Calculated properties

compound  symmetry  case  theory  remark  result  observed
GdCuOSe  P4/nmm  (100) surface, 3.9 Å film  DFT (PBEsol)  -  magnetic moment 1.8 μB/atom  -
Sn2Ge5  P-1  neutral Sn vacancy (next to 3 Ge and 1 Sn), 28-atom cell, Sn-rich  r2SCAN meta-GGA  -  formation enthalpy 2.3 eV  -
orthorhombic CsFeLiS2  Cmme  arsenic substituting for sulfur, 1 in 12  HSE06 hybrid DFT  doubtful: the cells may be in different spin or electronic states, so their differences needn't come from the stated change  computed largest gap near EF 1.570 eV; computed HOMO-LUMO gap 1.570 eV  -
orthorhombic CuK2P  Cmcm  silver substituting for copper, 1 in 8  r2SCAN meta-GGA  -  computed largest gap near EF 1.320 eV; computed HOMO-LUMO gap 1.320 eV  -
KHgTlTe  F-43m  -  DFT (PBEsol)  -  E_f -0.4 eV atom⁻¹  -
trigonal NbSe5Te3W3  P3m1  neutral tungsten self-interstitial, 36-atom cell  rVV10  -  DOS within ~0.4 eV of EF 0.193 states/eV per atom  -
orthorhombic CoFe2Pt3  Cmmm  -  EAM (force field)  -  lowest optical-branch frequency at the BZ center (negative for an imaginary mode) 72.30 cm^-1  -
monoclinic HfO2  P21/c  (100) face, 15.1 Å film  r2SCAN meta-GGA  -  computed bandgap 4.2 eV  bulk HfO2 (monoclinic, P21/c): band gap = 5.8 eV
monoclinic CoNi3Si4Zr4  Pm  -  r2SCAN meta-GGA  -  average distance from Co to its 4 nearest neighbors 2.373 Å; average distance from Ni to its 4 nearest neighbors 2.398 Å  -
monoclinic Al4B3GaP8  Cm  neutral missing phosphorus atom (site 5 of 6), 32-atom cell, from the pure elements  r2SCAN meta-GGA  -  formation enthalpy 2.5 eV  -
tetragonal IrNi2Rh  I-4m2  gold substituting for iridium, 1 in 9  r2SCAN meta-GGA  -  length of lattice vector a 3.630 Å; c lattice constant 7.489 Å; average nearest-neighbor distance at the 12-coordinate dopant site 2.641 Å; relative change in volume per atom 0.766 %  -
monoclinic GaIn5PSb5  Cm  magnesium substituting for indium (site 1 of 5), 1 in 15  r2SCAN meta-GGA  -  computed HOMO-LUMO gap 0.000 eV  -
monoclinic Re4Ta2W  C2/m  -  r2SCAN meta-GGA  -  average distance from W to its 8 nearest neighbors 2.723 Å; average distance from Re to its 8 nearest neighbors 2.738 Å  -
YGa4  Imma  -  PET-OMat-S (machine-learned potential)  without LO-TO splitting  top zone-centre optical mode 200 cm^-1  -
IrCu  Fddd  -  mBEEF  -  DOS within ~0.4 eV of EF 0.881 states/eV per atom  -
Al5Ga3P4As4  Cm  -  DFT-LDA  doubtful: it includes the strain energy of another functional's geometry  alloy formation enthalpy from the P21/m parent compounds Ga2PAs and Al2PAs -8.264 meV/atom  -
hexagonal C6Ca  P63/mmc  neutral missing calcium atom, 42-atom cell, Ca-rich  HSE06 hybrid DFT  doubtful: it includes the strain energy of another functional's geometry  formation enthalpy 0.5 eV  -
monoclinic Al5CoNi4  C2/m  (110) face, 7.6 Å film  HSEsol  -  computed bandgap 0.0 eV  -
cubic Ag3Pt  Pm-3m  -  r2SCAN+rVV10  -  DOS within ~0.4 eV of EF 0.297 states/eV per atom  -
monoclinic CoCu3Sn6  P21/c  (001) face, 13.7 Å film  DFT (PBEsol)  -  computed bandgap 0.0 eV  -
BaMgAu2Zn2  P-3m1  -  HSE06 hybrid DFT  doubtful: it includes the strain energy of another functional's geometry  E_f -0.5 eV atom⁻¹  -
cubic RhScZn4  F-43m  neutral missing rhodium atom, 24-atom cell, from the pure elements  optB86b-vdW  doubtful: it includes the strain energy of another functional's geometry  formation enthalpy 3.5 eV  -
tetragonal BLaMn2Si2  P4/mmm  gallium substituting for boron, 1 in 4  HSE06 hybrid DFT  doubtful: the cells may be in different spin or electronic states, so their differences needn't come from the stated change  spin polarisation of the electronic states near the Fermi level 8.03 %; cell spin magnetic moment 23.55 μB; largest local spin magnetic moment μ_spin 3.360 μB  -
WMoCrC3  P-6  Ti substituting for Cr, 1 in 6  PET-OMat-S (machine-learned potential)  -  ΔE_sub -0.8 eV  -